Calculated properties

## PbH₃BrClF (space group No. 62), at 4 GPa
HSE06+D3(BJ) results
electron band mass: 0.80 m₀

## urea phase IV (CH₄N₂O), at 1 GPa
PBEsol+D3(BJ) results
remark: doubtful
electron band mass: 2.92 m₀

## Ca₆HfS₈ (space group No. 225)
SCAN results
electron band mass: 0.58 m₀

## CaZrSe3 (space group Pnma)
r2SCAN meta-GGA results
electron band mass: 0.55 m₀

## Ag₂Zn₂AlGaS₆ (space group No. 1)
r2SCAN meta-GGA results
electron band mass: 0.21 m₀

## CdZnGeSe4 (space group I-4), -4.5% biaxial strain in the (001) plane, other dimensions held
DFT (PBEsol) results
electron band mass: 0.11 m₀

## Cs2TlAlCl6 (space group Fm-3m), +0.75% biaxial strain in the (111) plane
HSE06 hybrid DFT results
remark: doubtful
electron band mass: 0.45 m₀

## Rb2TaSBr5 (space group I4mm)
TPSS results
remark: doubtful
electron band mass: 1.37 m₀

## PbTiTeO₆ (space group No. 188)
DFT (PBEsol) results
electron band mass: 0.60 m₀

## hawleyite (cadmium sulfide)
DFT-LDA results
electron band mass: 0.10 m₀
measured: CdS (hexagonal, P63mc): electron mass = 0.21 m_e

## CdZn5STe3Se2 (space group Pm)
DFT-LDA results
electron band mass: 0.08 m₀

## C₁₀H₆O₆ (space group No. 15), at 6 GPa
SOGGA11 results
electron band mass: 2.37 m₀

## vanadyl arsenate (space group No. 129), with the lattice vectors of VPO₅
r2SCAN+D3(BJ) results
remark: doubtful: two programs disagree under rev-vdW-DF2
electron band mass: 2.96 m₀

## Cd₅OTe₄ (space group No. 119), at 2 GPa
DFT (PBEsol) results
electron band mass: 0.05 m₀

## RbMgAuTe₂ (space group No. 67)
AM05 results
remark: doubtful
electron band mass: 0.34 m₀

## C₅H₄N₂S₂ (space group No. 11)
HSE12s results
electron band mass: 1.34 m₀

## C₈H₈BrNS₂ (space group No. 4)
r2SCAN+D3(BJ) results
electron band mass: 2.38 m₀

## C16H48Ge4Ga2P2 (space group P-1)
HSE06+D3 results
electron band mass: 0.51 m₀

## Tl4HClBr2 (space group P2/m)
r2SCAN-L results
remark: doubtful
electron band mass: 0.31 m₀

## lead molybdate (space group No. 141)
r2SCAN+rVV10 results
electron band mass: 0.89 m₀

## LiCdInSe3 (space group Cm), +3% biaxial strain in the (010) plane, other dimensions held
HSE06 hybrid DFT results
electron band mass: 0.18 m₀

## CsRb₂CdF₅ (space group No. 71), (100)-plane biaxial strain: -0.75%
GLLB-SC results
electron band mass: 0.70 m₀

## H₃CdSI₃ (space group No. 1)
rev-vdW-DF2 results
electron band mass: 0.26 m₀

## NaHg₂GaS₄ (space group No. 121)
SOGGA results
electron band mass: 0.12 m₀

## Li₂InGaSe₂Te₂ (space group No. 1)
AM05 results
electron band mass: 0.15 m₀

## SrHgGeSe₄ (space group No. 40), at 3 GPa
r2SCAN+D3(BJ) results
electron band mass: 0.43 m₀

## Sc₂BiSbS₆ (space group No. 8), with the lattice vectors of Sc₂BiSbSe₆
HSE06+D3(BJ) results
electron band mass: 0.54 m₀

## ordered KBr₀.₅I₀.₅ (space group No. 123)
DFT (PBEsol) results
electron band mass: 0.35 m₀

## YZnPSe (space group No. 166)
r2SCAN+D3(BJ) results
remark: doubtful
electron band mass: 0.37 m₀

## GeSi₅ (space group No. 13), (001)-plane biaxial strain: +2%
GFN1-xTB (tight binding) results
remark: doubtful: the gap is so narrow that the bands may be inverted
electron band mass: 0.31 m₀

## Cs₂MgClI₃ (space group No. 71)
r2SCAN meta-GGA results
electron band mass: 0.44 m₀

## AuAlSe₂ (space group No. 166)
HSE06 hybrid DFT results
remark: doubtful
electron band mass: 0.31 m₀